DFT results

Q: What does r²SCAN+rVV10 give for K₂SnAs₂Se₆ (P-3, No. 147)?
A: The electron DOS mass mde is 0.48 m_e, the effective conduction band density of states (300 K) is 8.5e+18 cm^-3, the ΔE to next CB is 1.31 eV, the mh* is 1.5 m_e, the hole density-of-states effective mass is 6.1 m_e and the valence-band effective DOS at 300 K is 3.8e+20 cm^-3.